| formula | symmetry | system | theory | remark | result |
|---|---|---|---|---|---|
| gas-phase dissociative ionization e⁻ + PtCl2(cod) → PtCl2⁺ + cod + 2 e⁻ | - | cod: 1,5-cyclooctadiene | ωB97M-V//ωB97X-D3(BJ) | not checked against measurements | thermochemical threshold at 0 K 13.89 eV |
| the gas-phase reaction CH3CH2NH2 → CH2NH2 + CH3 | - | - | rev-vdW-DF2//PBE0-D3(BJ) | not checked against measurements | enthalpy of reaction at 298 K 332.4 kJ/mol |
| reaction Ni(tmeda)Cl2* → NiCl2* + tmeda* on Ni(111) | - | tmeda: tetramethylethylenediamine | optB88-vdW//rev-vdW-DF2 | this method puts whole depositions too far uphill | energy of reaction with all species adsorbed separately -0.43 eV |
| freestanding ZrO2 membrane with (001) faces and 6 cation layers, derived from the antipolar orthorhombic Pbca polymorph | - | indexed on a 10.1 × 5.3 × 5.1 Å cell, bare, doped with 2 Gd for Zr and 1 O vacancy per 53 Å² cell, dopants in the outermost cation layer | r2SCAN on r2SCAN+rVV10 geometries | the same calculation in r2SCAN+rVV10 missed its lab check; includes a lasting rearrangement of the host; the doped film is only metastable with the dopants in the middle; includes a rearrangement of a face with the dopants in the middle | segregation energy (mid-film reference, negative values favorable) -0.576 eV per Gd |
| amorphous ternary oxide containing indium and gallium in a mole ratio of 1 to 2 | - | O atom (bonded to 3 Ga; 3.42 Å from the defect) at interstitial H (charge -1; as a hydroxyl; nearest metals Ga at 2.5 Å, In at 2.7 Å, Ga at 3.1 Å, In at 3.2 Å and Ga at 3.2 Å) | r²SCAN | such values missed their lab check; a learned potential made the glass; the structure isn't a minimum in HSE06; metals trap two of the electrons, and in HSE06 such forms are almost never as stable as charge +1; includes a lasting rearrangement of the glass | electric quadrupole coupling constant C_Q of the O-17 nucleus 5.75 MHz; η (EFG) 0.14 |
| 4H-SiC | P63mc | F on C's site next to Ti on Si's site, 4H polytype, charge +1, on the C site with 4 Si at 1.88 to 1.90 Å and the Si site with 4 C at 1.88 to 1.89 Å, atom: Ti with 3 C at 1.98 to 2.20 Å and 1 F at 2.14 Å, part of the defect | r²SCAN | - | Ti Bader charge q (ground state) 1.68 e |
| Si–N bond cleavage by OH⁻ at SiF2-NH in the SiF2NH(SiH2NH) ring (silicon nitride cluster model) in aqueous solution | - | 3 further explicit waters, etchant at 1 mol/L, associative path | DLPNO-CCSD(T)/CBS//B3LYP-D4 plus ωB97M-V/SMD solvation | this method missed its lab check; the change with temperature is unreliable; ωB97M-V's Si-N barriers are far below those from measured etch rates | per-bond log10 TST rate (rate in s⁻¹) for 1 M etchant at T = 80 °C 5.5 |
| additional F atom in a-Hf41Si11N48 | - | in one cell, at the most stable site, with nearby atoms Hf 2.07, Hf 2.18, N 2.77 Å away, without zero-point energy | PBEsol on rescaled r2SCAN geometries | not checked against measurements; a most stable site has a host atom moved to another place, and a lower one may have been missed; a learned potential made the glass | solution energy E_sol at the lowest-energy site (per atom, referenced to F2 gas) -4.88 eV |
| hydroxylated monoclinic HfO2(001), with 7.6 bridging OH per nm² | - | reaction O-H* + O-TiCl3* → (O)2TiCl2* + HCl (later ligand exchange; following O-H* + TiCl4 → O-TiCl3* + HCl; the grafted Ti is bonded to two O and one OH of the surface), 1.06 nm² cell | RPBE//r2SCAN+rVV10 | not checked against measurements | reaction energy to the separated products 1.34 eV; energy of reaction to the separated products at the best site found 0.25 eV |
| an O vacancy with added F near the interface of orthorhombic Hf0.5Zr0.5O2(100) on amorphous SiO2 | - | 1.9 Å into the amorphous SiO2 from interface 1 | HSE06 | one site in one model | net spin polarization N↑ − N↓ in charge state +1 0.00 μ_B; nearest-neighbor distance of the F atom, to Si, charge state +1 1.563 Å; IAO-based partial atomic charge on F at total charge +1 -0.51 e |
| bare α-Al2O3(1-102) | - | ordered monolayer of the thiol C12H26S (R-SH → RS* + H*, R = dodecyl, H* on a surface anion), 2.74 molecules per nm², 2 per cell | r2SCAN+rVV10 on rev-vdW-DF2 geometries | this kind of calculation missed its lab check; such changes were mostly too negative | WF shift vs. uncoated substrate (flat-band vacuum-level step) 0.24 eV |
| transition state for diffusion of F into the Si-terminated hexagonal MoSi2(10-11) surface | - | 1.4 F atoms/nm², between its most stable site up to 2.15 Å deep and that 2.15 to 4.3 Å deep | rev-vdW-DF2 | the saddle leads to a state with a displaced host atom | maximum host-atom displacement 1.23 Å; host-lattice distortion energy E_dist 2.82 eV |
| perovskite-type BaTiO3/CaTiO3 superlattice with (111) interfaces | - | 3 and 1 cation planes in turn, stress-free | HSE06 on r2SCAN+rVV10 geometries | not checked against measurements | ΔE vs. 0.75 BaTiO3 (perovskite) + 0.25 CaTiO3 (perovskite) 108.7 meV per formula unit |
| wurtzite aluminum nitride | P63mc | Li–Hf complex (Li_Al–Hf_Al), in its lowest form at each charge | HSE06 | not checked against measurements | defect level E(+1/0) − E_v, hydrostatic strain with ΔV/V₀ = -1.5% 0.690 eV; defect level E(+1/0) − E_v, hydrostatic strain with ΔV/V₀ = +1.5% 0.717 eV; ε(+1/0) − E_VBM at -2% biaxial (001) strain 0.877 eV; ε(+1/0) − E_VBM at +2% biaxial (001) strain 0.542 eV; defect level E(+1/0) − E_v in the most stable orientation, uniaxially stressed along [100] to -1% strain 0.730 eV; defect level E(+1/0) − E_v in the most stable orientation, uniaxially stressed along [100] to +1% strain 0.666 eV |
| the gas-phase protolysis RuCl4 + HN(CH3)2 → Ru(N(CH3)2)Cl3 + HCl | - | - | r2SCAN-D4//ωB97X-D3(BJ) | the same calculation in ωB97M-V missed its lab check on activation energies; a ground state's spin is unsure | activation enthalpy at 298 K relative to the separated reactants on the singlet surface 3.5 kJ/mol |
| tungsten disilicide (WSi2) | I4/mmm | interstitial W | r²SCAN | not checked against measurements; its lowest form is W on Si's site plus Si interstitial; a lower path may exist | migration volume in the basal plane 1.1 Å3; in-plane attempt frequency ν* (Vineyard), basal plane 31 THz; absolute value of the imaginary vibrational frequency at the transition state for diffusion within the basal plane 2.5 THz |
| Re substituting for Hf in amorphous Hf41Si11N48 | - | mean over sites | r²SCAN | not checked against measurements; a learned potential made the glass | substitution energy relative to bulk Re and bulk Hf 4.03 eV |
| splitting of Ru(CH2CHCHCH2)(CO)3* into co-products Ru(CO)3* and CH2CHCHCH2* on the (0001) face of ruthenium | - | - | rev-vdW-DF2 | this method missed its lab check; a ligand is bound by another atom than usual | forward activation barrier from the adsorbed reactant 0.32 eV |
| anatase TiO2 with 1 B for Ti and 1 interstitial H in 16 formula units | - | lowest arrangement found, stress-free, space group P1 | HSE06 on r2SCAN+rVV10 geometries | not checked against measurements | computed E_g 3.68 eV |
| germanium (Ge) | Fd-3m | ordered alloy with Ti on 1 of 16 Ge sites, neutral Ge15Ti cell of symmetry F-43m, in shear on (111) along [11-2], other stresses relaxed | PBEsol | - | shear component of the Cauchy stress at an imposed shear strain of 12.2% 2.64 GPa |
| InGaZnO4 (space group R3m) doped with 3.1×10²¹ cm⁻³ Ti on 25% of the Zn sites | - | crystal with Ga and Zn in separate layers, periodic array of neutral dopants, at the undoped r2SCAN lattice, site symmetry m, no spin-orbit coupling | LAK on r2SCAN geometries | not checked against measurements; another form is close in energy, and other methods may prefer it; the valence band edge is ill-defined | centroid of the lowest majority-spin Ti d-derived conduction-band level above the VBM 3.19 eV; bottom of the lowest majority-spin Ti d level in the conduction band, above the valence band edge 3.05 eV; lowest majority-spin Ti d CB resonance, upper edge above E_v 3.28 eV; occupancy f of the lowest Ti-d level in the CB (majority spin) 100 %; Ti weight of the lowest majority-spin Ti d level in the conduction band 84 % |
| clean AlN(11-20) | - | neutral B atom on Al's site, 1.07 nm² cell | r2SCAN+rVV10 | - | net Bader charge on the B atom in the outermost atomic layer 2.26 e; Bader charge of B in the second atomic layer 2.21 e; Bader atomic charge of B in layer 3 2.18 e; Bader charge of B in layer 4 2.19 e; Bader charge of the B atom in the fifth atomic layer 2.18 e |
| amorphous mixed oxide of indium, gallium and zinc in the atomic proportions 1:1:2 | - | Ga atom (neighbours O at 1.83, 1.86 and 1.88 Å; H at 1.61 Å; nearest metal Ga at 3.05 Å; 1.61 Å from the defect) at an O vacancy holding two H (charge 0; as two H on metals; the missing O was bonded to 1 Ga and 2 Zn; nearest metals Ga at 1.9 Å, Zn at 1.9 Å, Zn at 2.1 Å, Zn at 3.1 Å and Ga at 3.3 Å) | HSE06 ΔSCF on r2SCAN geometries | not checked against measurements; a learned potential made the glass | Ga 2p core-level binding energy shift relative to the Ga average in the defect-free film 0.12 eV |
| sinoite (disilicon dinitride oxide) | - | vanadium incorporated on the Si sublattice, net spin 1 μB at charge 0 and 2 μB at charge -1 | DD-r2SCAN | - | mass-weighted structural difference ΔQ = (Σ m_i ΔR_i²)^½ between charge states 0 and -1 1.47 amu^½ Å; maximum displacement of any atom between the q = 0 and q = -1 geometries 0.18 Å |
| a regular Si-O bond near the interface of HfO2/nitrided SiO2 on Si(001) | - | 1.4 Å into the amorphous SiO2 from interface 2, the first interface of SiO2 with HfO2, total charge 0, reaction: among the atoms of Si-O + a free H atom, a step that breaks Hf-O and Hf-O and forms Hf-O, Hf-O, Hf-O and O-H | HISS + transition-state theory with a kT/h prefactor | one path at one site in one model; a more direct path may be much lower; the path may cross electronic states; may include a change elsewhere in the stack; not checked against measurements | decadic logarithm of the forward rate constant in 1/s, corrected for zero-point energy, at 125 °C -4.3; decadic logarithm of the forward rate constant in 1/s, corrected for zero-point energy, at 400 °C 3.0 |
| iridium (Ir) | Fm-3m | randomly placed S atoms on Ir sites, 5.8 per 100 lattice sites | PBEsol | not fully relaxed | crystal density 21.4 g/cm^3; volume change relative to the perfect crystal with the same number of lattice sites (uncertainty at least 0.5 percentage points) 0.8 % |
| amorphous mixed oxide of indium, gallium and zinc in the atomic proportions 4:1:1 | - | In atom (bonded to 6 O; to 5 O without the defect; 2.56 Å from the defect) at interstitial H (charge +1; as a hydroxyl; nearest metals Zn at 2.4 Å, Zn at 2.5 Å, In at 2.6 Å, Ga at 2.6 Å and Ga at 2.8 Å) | HSE06 on r2SCAN geometries | such values missed their lab check, which had only other elements; a learned potential made the glass | ¹¹⁵In nuclear quadrupole coupling constant (C_Q) -315 MHz |
| anatase (titanium dioxide) | - | Mg incorporated on the Ti sublattice, net spin 2 μB at charge +2 and 1 μB at charge +1 | DD-r2SCAN + one-dimensional multiphonon theory with HSE06 coupling | the same atoms are lower as another defect; the host also self-traps holes; from an extrapolated curve; such values missed their lab check badly, and real capture can be far faster | direct non-radiative multiphonon capture cross-section for holes at room temperature, defect initially in charge state +1 6.2e-16 cm² |
| transition state 4 for OH⁻-mediated Si-N bond scission in SiF3-NHSiH3, a cluster model of SiN_x, in aqueous solution | - | 4 further explicit waters, etchant at 1 mol/L, associative path; at this point: Si-N breaks | ωB97M-V/SMD//B3LYP-D4 | - | Wiberg bond order (WBO) of the silicon–nitrogen bond to the leaving group 0.25; net atomic charge of the silicon centre from intrinsic atomic orbitals 1.98 e; IAO charge on the leaving N -0.96 e |
| a parallel bilayer of boron phosphide in Ab Bc stacking | - | sites lettered from the bottom, anions in capitals | HSE06 on r2SCAN+rVV10 geometries | not checked against measurements | E_VBM − E_vac (top-side vacuum, k at 0.97 of Γ→K) -5.337 eV; fraction of the VBM state localized on layer 1 from the bottom 89 %; fraction of the VBM state localized on layer 2 from the bottom 11 %; energy of the conduction band bottom at K with the top-side vacuum level set to zero -4.144 eV; contribution of layer 1 from the bottom to the conduction band minimum 0.00 %; contribution of layer 2 from the bottom to the conduction band minimum 100 % |
| aqueous [WO2(C2HO4)(C2O4)(H2O)]⁻ | - | distorted octahedral, singlet, ligand bound by 3 carboxyl O, protonated at carboxyl O; ligand, in any protonation state: oxalate | B3LYP-D4/C-PCM with no outer waters | - | r(O–H) for the most positive H 0.980 Å; E_ZPE 252.9 kJ/mol; CN_W 6 |
| titanium disilicide (TiSi2) | Fddd | randomly placed Ni atoms on Ti sites, 2.9 per 100 lattice sites, or 9% of the Ti sites, atoms at rest, averaged over directions | PBEsol + Kubo-Greenwood | - | residual electrical resistivity 113 uOhm cm; ρ_res/c (c = defect concentration) 40 μΩ cm per % of sites |